Computed values

r2SCAN+U predicts that orthorhombic VAsO₄ in Pnma has a computed minimum direct band gap of 1.64 eV and a computed band gap with SOC of 1.64 eV.
HSE06 hybrid DFT gives rhombohedral Ca₂Mg₃CdNiS₇ in R3m a computed minimum direct band gap of 2.80 eV.
r2SCAN meta-GGA predicts that monoclinic Sr₃La₂As₄ in C2/m has a D_calc of 4.80 g/cm^3, an energy relative to competing phases of 41 meV atom⁻¹, a cohesion energy of 4.28 eV per atom and a N(E_F) of 0.03 per eV per atom.
r2SCAN meta-GGA predicts that orthorhombic InTa₃N₆ in Cmcm has a net spin moment of 0.0 μ_B/atom.
r2SCAN+rVV10 predicts that tetragonal Ge₂Se₅ in P4₁2₁2 has a D_calc of 4.29 g/cm^3, an energy relative to competing phases of 64 meV atom⁻¹ and a cohesion energy of 3.28 eV per atom.
r2SCAN+U predicts that orthorhombic NiMnO₃ in Pnna has a K_0 of 150 GPa.
r2SCAN meta-GGA gives monoclinic calcium carbonate in P2₁ a net spin moment of 0.0 μ_B/atom.
r2SCAN+DMFT at 600 K with a fixed double counting predicts that cubic Fe₇Ge in Im3̄m (double counting: fixed, kelvin: 600) has a magnetic-ion share of the DMFT DOS at the gap edge where that share is smaller (0 if gapless or if a wide band sets the gap) of 0.00 %.
r2SCAN+U gives rhombohedral Ga₃MoO₆ in R3̄ a formation energy of -2.1 eV per atom.
r2SCAN meta-GGA gives Al6Ge in Amm2 a V/N of 17 A^3/atom.
r2SCAN meta-GGA predicts that rhombohedral Zn₂AuInO₄ in R3m (remark: the crystal is unstable) has an energy change ΔE_rxn on separating out solid Zn of 2.86 eV per Zn atom.
r2SCAN+rVV10 gives orthorhombic ordered Ag₃AuTe₁.₅S₀.₅ in Imm2 (remark: with spin-orbit coupling) an energy relative to competing phases of 53 meV atom⁻¹.
DFT (PBEsol) predicts that orthorhombic Co₂Ni₂PdAs in Cmcm (remark: the magnetic order is undecided) has a net spin moment of 0.6 μ_B/atom.
r2SCAN+U+rVV10 predicts that the (201) surface of ZnMnGeO4 in Pnma has an ionization potential (IP) of 5.5 eV.
r2SCAN+rVV10 gives MgScSbO5 in P21/c a V/N of 11 A^3/atom.
r2SCAN+rVV10 gives Ni2SiTe4 in P3m1 a formation energy of -0.1 eV per atom.
r2SCAN+rVV10 gives cubic Ba₂ZnTeO₆ in Fm3̄m a V/N of 13 A^3/atom.
r2SCAN+U+rVV10 gives monoclinic Ti₂SnO₄ in C2/m a D_calc of 5.11 g/cm^3 and an energy relative to competing phases of 201 meV atom⁻¹.
r2SCAN+rVV10 predicts that the (113) surface of tetragonal KGa₂SbSe₂ in P4̄m2 has an E_surf of 0.4 J/m^2.
r2SCAN meta-GGA gives monoclinic LiBa₃RuNb₄O₁₅ in Cm a K_0 of 108 GPa.
r2SCAN+rVV10 predicts that tetragonal Si₃S₄ in I4̄m2 has a D_calc of 2.42 g/cm^3, an energy relative to competing phases of 106 meV atom⁻¹, a cohesion energy of 4.36 eV per atom and a N(E_F) of 0.03 per eV per atom.
G0W0 from r2SCAN, before the exciton gives rhombohedral CsMg(BF₄)₃ in R3̄c a one-shot GW bandgap before subtracting the exciton binding energy of 13.51 eV.
r2SCAN meta-GGA predicts that tetragonal Mn₂CoGeN in P4/mmm (remark: not an altermagnet) has a current spin polarization along the optimal direction of 0.00 %, a maximal altermagnetic spin-splitting energy of 0.00 eV and an average altermagnetic spin splitting of 0.000 eV.
r2SCAN+rVV10 gives NaLiPdSe2 in Cmc21 a K_0 of 41 GPa.